First-principles data

compound	space group	theory	result
TlCaSCl	R3m	r2SCAN+SOC	valence-band spin-splitting energy 0.00 meV; spin splitting of the conduction band 140 meV; CB spin-splitting coefficient α 0.52 eV Å
SrCaAs2	P-62m	r2SCAN+SOC	valence-band spin-splitting energy 0.00 meV; spin splitting of the conduction band 0.00 meV
In2WO6	P212121	r2SCAN+SOC	valence-band spin-splitting energy 0.00 meV; spin splitting of the conduction band 0.00 meV; CB spin-splitting coefficient α 0.08 eV Å
K2AlH4F	P4/mmm	r2SCAN+SOC	valence-band spin-splitting energy 0.00 meV; valence-band linear Rashba/Dresselhaus spin-splitting coefficient 0.00 eV Å; spin splitting of the conduction band 0.00 meV; CB spin-splitting coefficient α 0.00 eV Å
Ca3Mg2Cu2P4	P-3m1	r2SCAN+SOC	valence-band spin-splitting energy 0.00 meV; valence-band linear Rashba/Dresselhaus spin-splitting coefficient 0.00 eV Å; spin splitting of the conduction band 0.00 meV; CB spin-splitting coefficient α 0.00 eV Å
Cs3Mg2Br5Cl2	I4/mmm	r2SCAN+SOC	valence-band spin-splitting energy 0.00 meV; valence-band linear Rashba/Dresselhaus spin-splitting coefficient 0.00 eV Å; spin splitting of the conduction band 0.00 meV; CB spin-splitting coefficient α 0.00 eV Å
CsScH2As2O8	P-1	r2SCAN+SOC	valence-band spin-splitting energy 0.00 meV; valence-band linear Rashba/Dresselhaus spin-splitting coefficient 0.00 eV Å; spin splitting of the conduction band 0.00 meV; CB spin-splitting coefficient α 0.00 eV Å
Na3YBi2S6	C2/m	r2SCAN+SOC	valence-band spin-splitting energy 0.00 meV; valence-band linear Rashba/Dresselhaus spin-splitting coefficient 0.00 eV Å; spin splitting of the conduction band 0.00 meV; CB spin-splitting coefficient α 0.00 eV Å